Computed values

formula	symmetry	case	theory	formation energy per atom [eV/atom]	measured
FeSb2	Pnnm	no spin	r²SCAN	0.1	FeSb2 (Pnnm): formation enthalpy -15.1 kJ/mol (298 K)